Calculated properties

DFT-r2SCAN predicts that EuNiGe3 in I4mm has a plasma frequency of 3.56 eV, a rms Fermi velocity of 4.52 ×10⁵ m/s, a resistivity times mean free path of 19.5 ×10⁻¹⁶ Ω m², a lowest plasma frequency of 2.53 eV, a highest plasma frequency of 3.97 eV and a resistivity times mean free path along best axis of 16.1 ×10⁻¹⁶ Ω m².